Simulation summary

ωB97M-V//ωB97X-D3(BJ) run on gaseous Si(OtBu)⁻, anion of: (tert-butoxo)silicon finished: spin multiplicity of the ground state = 3
ωB97M-V//PBE0-D3(BJ) run on gaseous RhCp(CO)(SMe2) finished: ground-state spin multiplicity = 1
ωB97M-V//ωB97X-D3(BJ) run on gaseous ScI⁻, anion of: scandium monoiodide finished: spin multiplicity of the ground state = 2
ωB97M-V//ωB97X-D3(BJ) run on gaseous Ga(NEt2)2⁺, cation of: bis(diethylamido)gallium finished: spin multiplicity of the ground state = 1